Formula; Symmetry; Case; Functional; Remark; Result; experimental value
InGa3As4; I-42m; -; GW (G₀W₀@r²SCAN); -; calculated energy band gap 1.06 eV; In0.25Ga0.75As (alloy, F-43m): band gap 1.18 eV (film, strained on GaAs, optical measurement)
ScAlTa2O8; P2/m; -; r²SCAN+rVV10; -; hole eff. mass (directional harmonic avg.) 1.838 m₀; -
AlSiS; R-3m; +1.5% biaxial strain in the (0001) plane; r²SCAN+rVV10; -; calculated energy band gap 1.42 eV; -
GaAl2P2As; P3m1; +2% uniaxial strain along [11-20]; r2SCAN meta-GGA; -; "softest optical mode frequency at q = 0 (negative if unstable) 74.53 cm-1; orientation-averaged phonon thermal conductivity at 300 K 42.32 W/m-K; phonon thermal conductivity perpendicular to the c-axis at 300 K 47.22 W/m-K; c-axis phonon thermal conductivity κph at T = 300 K 32.52 W/m-K; mean κ_lat of the monoisotopic crystal at T = 300 K 42.97 W/m-K"; -
rubidium carbodiimide; C2/m; -; PET-OMat-S (machine-learned potential); -; V/N 21.6 Å^3/atom; -
Mg2Sb3As; C2; -; GGA-PBEsol; doubtful; "ε∞ (isotropic average) 18.14; orientationally averaged refractive index in the long-wavelength limit 4.259"; -
TiB3N4; Pm; -; GGA-PBEsol; -; bulk modulus B 258 GPa; -
Zn3Ir; I4/mmm; on the lattice of Zn3Al; MS2; -; "D(E) averaged from about 0.2 eV below to about 0.2 eV above EF 0.389 states/eV per atom; mean Fermi speed 6.630 10⁵ m/s"; -